At the BEEF-vdW level, ordered Zr0.25Ti0.75CoNiZn (#23) (remark: doubtful: it includes the strain energy of another functional's geometry) shows a formation energy referenced to the I-4m2 phases of TiCoNiZn and ZrCoNiZn of 6.879 meV per atom.